According to PET-OMat-S (machine-learned potential), LiVPtZn (space group F-43m) has a cell volume per atom of 14 Å³ per atom.
At the DFT-LDA level, Cd2Mg2S3Se (space group R3m) shows a cell volume per atom of 24 Å³ per atom.